Calculated properties

| Formula | Space group | Method | Result |
|---|---|---|---|
| CaCoZnP | P4/nmm | DFT-r2SCAN | nearest neighbours (Co–P) 2.20 Å; nearest neighbours (Zn–Zn) 2.63 Å; nearest neighbours (Ca–P) 2.96 Å |
| PuBa₂Cs₂O₆ | C2/m, no. 12 | DFT-r2SCAN | net moment 0.18 μB/atom |
| Au₂Ni₂La₃ | C2/m, no. 12 | DFT-r2SCAN | elastic constant (C11) 105 GPa; elastic constant (C12) 56.4 GPa; elastic constant (C13) 66.3 GPa; elastic constant (C22) 90.4 GPa; elastic constant (C23) 61.3 GPa; elastic constant (C33) 99.0 GPa |
| Li3OsBr8 | C222 | DFT-HSE06 | computed band gap 0.81 eV |